Compound & Space group & Theory & Result \\
\hline
tetragonal Na$_{2}$ZnV$_{2}$O$_{7}$ & P$\bar{4}$2$_{1}$m, no. 113 & r2SCAN & minimum V–O interatomic distance 1.64 Å; minimum Zn–O interatomic distance 1.93 Å; minimum Na–O interatomic distance 2.45 Å \\
cubic CaThRh$_{4}$ & F$\bar{4}$3m, no. 216 & r2SCAN & absorption cross section per particle volume (C$_{abs}$/V) for a small sphere immersed in water, 400 to 700 nm 15 μm²/μm³; absorption cross section per particle volume (C$_{abs}$/V) for a small sphere immersed in water, 700 to 1350 nm 3.3 μm²/μm³ \\